Calculations on Si on the As site (5-fold site) in tetragonal Ni2LaAs2 (P4/nmm) (with 25% silicon) with AM05 yield a density of states within about 0.4 eV of the Fermi level of 0.502 states/eV per atom.